Be2P4SiSn in I-4, free carriers (electrons) / r2SCAN + SOC / thermopower at room temperature for a doping level of 1e+18 cm⁻³ -369 μV/K / thermopower at room temperature for a doping level of 1e+19 cm⁻³ -185 μV/K / thermopower at room temperature for a doping level of 1e+20 cm⁻³ -68 μV/K / thermopower at room temperature for a doping level of 1e+21 cm⁻³ -43 μV/K
tellurium dioxide in C2/c, p-type carriers / HSE06 + SOC / thermopower at room temperature for a doping level of 1e+18 cm⁻³ 517 μV/K / thermopower at room temperature for a doping level of 1e+19 cm⁻³ 321 μV/K / thermopower at room temperature for a doping level of 1e+20 cm⁻³ 143 μV/K / thermopower at room temperature for a doping level of 1e+21 cm⁻³ 41 μV/K